{"compound": "β-gallium mononitride", "system": "neutral Ga vacancy defect, simulation box of 32 atoms", "experiment": "undoped GaN (zincblende, F-43m): band gap 3.3 eV (0 K, direct)", "method": "DFT-PBEsol", "calculated largest eigenvalue gap in the neighborhood of the Fermi level [eV]": 1.118, "calculated HOMO-LUMO gap [eV]": 0.351}